{"formula": "PbGe2Si5", "sg": "Pmm2", "case": "under an applied pressure of 4 GPa", "xc": "PBEsol", "calculated band-gap energy [eV]": 0.00}
{"formula": "UBi2O6", "sg": "P-3m1", "xc": "TASK", "calculated band-gap energy [eV]": 1.76}